Computed values

Task: estimate the rev-vdW-DF2 with HSE06 band edges result for Se on P's site in zinc-blende InP (space group F-43m) (with the pure elements as reservoirs) (remark: not checked against measurements).
Answer: defect formation energy with E$_F$ halfway between the VBM and CBM -0.55 eV and ground-state defect charge for E$_F$ − E$_V$ = E$_g$/2 1 e